At the DFT-PBEsol level, the solute element Co at the (0001)-oriented free surface of ruthenium metal (P63/mmc, No. 194) (B ledge (close-packed, triangular-microfacet riser) in an alternating A/B step train on the (01-19) vicinal plane, not reconstructed, 10.5 Å mean terrace width, one Co for each 8.1 Å of ledge) (remark: the same calculation in r2SCAN+rVV10 missed its lab check) shows a step binding energy (most stable step site vs. most stable terrace site, positive if the step is favored) of 0.16 eV, a change in step formation energy per unit length when Co moves from a terrace site to a step site of -19 meV/Å, a log10 of the step-to-terrace site occupancy ratio (most stable site of each, dilute Boltzmann estimate at 25 °C) of 2.6, a log10 of the step-to-terrace site occupancy ratio (most stable site of each, dilute Boltzmann estimate at 200 °C) of 1.7 and a log10 of the step-to-terrace site occupancy ratio (most stable site of each, dilute Boltzmann estimate at 400 °C) of 1.2.
According to DFT-HSE06, the C_N-Mg_B complex in hexagonal boron nitride (at the measured lattice, charge +1, spin 1/2, about Cs symmetry, nucleus: N with 2 B at 1.44 Å and 1 Mg at 2.01 Å, with the most spin, mean of 2 alike) has a nitrogen-14 hyperfine interaction tensor eigenvalue closest to zero of 25.6 MHz, a ¹⁴N principal hyperfine coupling constant (middle by magnitude) of 27.1 MHz, a largest-magnitude principal component of the nitrogen-14 hyperfine interaction of 100 MHz and a core-polarization contribution to the ¹⁴N isotropic hyperfine coupling constant of -24.4 MHz.
At the DFT-r2SCAN level, an O atom (bonded to 1 In and 3 Zn; 3.45 Å from the defect) at interstitial H (charge -1; as a hydroxyl; nearest metals Zn at 2.4 Å, Zn at 2.4 Å, Zn at 2.4 Å, Zn at 2.4 Å and In at 2.5 Å) in a-InZnO (In:Zn = 1:2) (remark: not checked against measurements; a learned potential made the glass; it may ionize in a larger cell; metals trap two of the electrons, and in HSE06 such forms are almost never as stable as charge +1; without the cell's charged background, about 0.2 eV higher per unit of positive charge; with the core hole its sign may differ) shows an initial-state O 1s core-level binding energy shift relative to the O average in the defect-free film of -0.45 eV and a ΔEB(O 1s, initial state) with respect to the same site in the defect-free cell of -0.40 eV.
According to DFT-r2SCAN, Ag on Al's site in IrAl (Pm-3m) (remark: not checked against measurements; the ideal crystal is unstable in this method; may not be converged with the cell's size) has a dissolution energy of Ag with elemental bulk Ag and Al as reference states of 2.67 eV.
According to DFT-PBEsol, polar orthorhombic (Pca21) Hf0.5Zr0.5O2 with Ce on 6.25% of the cation sites ((001) film at +3% biaxial strain, one quasi-random Hf15Zr15Ce2O64 cell, uniform polarization reversal with oxygen crossing the cation planes, through Pbcm) (remark: the same calculation in r2SCAN+rVV10 missed its lab check; real films switch at far lower fields) has a forward intrinsic coercive field (maximum-slope estimate from the switching path) of 14.8 MV/cm and an Ec,int from the path's maximum slope, backward direction of 14.6 MV/cm.
At the DD-PBE0 on HSE06 geometries level, the F_O-N_O complex in rutile stannic oxide (P42/mnm, No. 136) (charge +1, spin 1/2, about C2v symmetry, nucleus: O with 3 Sn at 2.01 to 2.06 Å, 3.27 Å from the atom with the most spin, mean of 2 alike) shows a ¹⁷O A_iso of 1.38 MHz, a uniaxial hyperfine constant b of the oxygen-17 nucleus (A∥ = a + 2b) of 0.20 MHz, a ¹⁷O nuclear quadrupole coupling e²Qq/h of 6.38 MHz and a local spin population from Voronoi analysis of -0.003 electrons.
According to HSE06 ΔSCF on r2SCAN+rVV10 geometries, a surface Si atom (bonded to 3 Si, and to N of the adsorbate; 1.4 Å below the adsorbate-free surface's top heavy atom) beside reacted ZrCp(NMe2)3 (split into C9H17FN2Zr (with F from the slab, on F) and C2H6N (on Si)) on fluorine-passivated Si(100)-2×1 surface with a single F on every dimer atom (θ = 0.85 nm⁻²) (remark: its lab check passed, but had no case like this; other products may be lower; less sure, as electrons probably drifted into a level that the hole pulls down) has a Si 2p3/2 core ionization energy (relative to the vacuum level of the surface with no adsorbate, calibrated using one experimental peak) of 106.23 eV and a binding energy offset of the silicon 2p3/2 photoemission peak from the substrate's own peak of 0.51 eV.
According to HISS, an interstitial H atom close to the interface of amorphous SiO2 with single-layer MoS2 (within amorphous SiO2, 7.7 Å off interface 2, attached to 1 O in charge state q = +1, to 1 Si in charge state q = -1) (remark: one site in one model; one charge is only metastable; the same calculation in HSE06 missed its lab check) has a +1/0 transition energy above the valence-band top of single-layer MoS2 of 2.83 eV and a +1/-1 transition energy above the valence-band top of single-layer MoS2 of 2.20 eV.
At the HSE06 ΔSCF on r2SCAN geometries level, the C_i-O_i complex in 4H-silicon carbide (P63mc, No. 186) (4H polytype, charge -2, on the C site with 4 Si at 1.88 to 1.90 Å, atom: C with 1 O at 1.44 Å, 1 C at 1.47 Å and 2 Si at 1.74 to 1.88 Å, part of the defect) (remark: such values missed their lab check) shows a C 1s core-level binding energy shift relative to the average over C sites in the perfect crystal of -0.13 eV.
At the HISS level, interstitial hydrogen in amorphous gallium zinc oxide (Ga:Zn = 1:2) (simulation cell of 156 atoms, sample ID 3, Fermi level at the conduction band bottom, energies vs. ½H2) (remark: a learned potential made the glass; the activation energy is too high, to judge by measurements) shows an E_f + Em (lowest formation energy, long-range migration barrier), q = +1 of 0.86 eV.
At the r2SCAN on HSE06 geometries level, Ag_Ga in monoclinic gallium(III) oxide (charge 0, spin 1, on the Ga site with 6 O at a mean 2.00 Å, about Cs symmetry, nucleus: Ga with 4 O at 1.83 to 1.86 Å, 3.36 Å from the atom with the most spin, mean of 2 alike) (remark: the isotropic part lacks core polarization; in a test radical the isotropic part was over 25% off the all-electron value) shows an A_iso(⁶⁹Ga) of -10.6 MHz and an axial hyperfine coupling constant b of ⁶⁹Ga (with A∥ = a + 2b) of 1.13 MHz.
At the harmonic transition-state theory on RPBE//rev-vdW-DF2 level, the reaction CH3CH2CH2* → CH3CHCH2* + H* on Rh(100) shows a decadic logarithm of the forward rate coefficient in s⁻¹ at 200 °C of 9.1, a decadic logarithm of the forward rate coefficient in s⁻¹ at 300 °C of 9.7, a decadic logarithm of the forward rate coefficient in s⁻¹ at 400 °C of 10.2 and a common logarithm of the rate constant of the back reaction in s⁻¹ per site, at 300 °C and unit coverages of 6.7.
According to rev-vdW-DF2, solid La(C5H4SiMe3)3 (C5H4SiMe3 has SMILES C[Si](C)(C)c1cc[cH-]c1) (8-formula-unit primitive cell of the Pbca molecular solid) (remark: this method missed its lab check on differences between like compounds; this functional's sublimation energies depend on the pseudopotentials) has a ΔE_sub (static, no vibrations) of 151.0 kJ/mol, an enthalpy of sublimation at 298 K, estimated as the static sublimation energy minus 2RT of 146.0 kJ/mol, an E_coh (relative to isolated molecules at the in-crystal geometry) of 165.6 kJ/mol and a single-molecule energy change on optimisation in vacuo from the solid-state geometry of -14.6 kJ/mol.
At the optB88-vdW//rev-vdW-DF2 level, the reaction Sc(Me-amd)Cp2(g) + 4 SiH2I2(g) → ScSi(s) + 3 SiI2(g) + 6 C2H2(g) + 2 HCN(g) + 13/2 H2(g) + 2 I(g) (Me-amd: N,N'-dimethylacetamidinate) (remark: this method missed its lab check, putting depositions too far uphill) shows an electronic energy of reaction of 26.03 eV, a ΔG at 200 °C with each gas at 1 bar of 14.75 eV, a ΔG at 300 °C with each gas at 1 bar of 12.70 eV and a ΔG at 400 °C with each gas at 1 bar of 10.64 eV.
According to r2SCAN+rVV10//rev-vdW-DF2, TaI5* on Al-terminated Al3Ta(110) precovered by CH3CH(CH2)CH3* at 3.6 nm⁻² (simulation cell of 1.4 nm² in the surface plane) (remark: a rough estimate, and no saddle) has an energy cost of forcing the molecule through the layer, with respect to the gas of 1.48 eV.
At the DFT-r2SCAN level, Re_Al in alpha-aluminum oxide (total magnetic moment 0 μB for q = +4 and 1 μB for q = +3) (remark: an unsure charge correction; such barriers missed their lab check, and real ones can be far lower) shows a height of the crossing point above the initial-state minimum in the configuration coordinate diagram, hole capture at q = +3 of 0.23 eV and a Marcus barrier height for hole trapping at the defect with charge +3 of 0.23 eV.